Simulation summary

BaCaSr2Au8 (C2/m, #12); BEEF-vdW (remark: doubtful: it includes the strain energy of another functional's geometry); energy of mixing ΔE_mix (reference states: BaSrAu4 and CaSrAu4, both in space group Immm): 8.082 meV/atom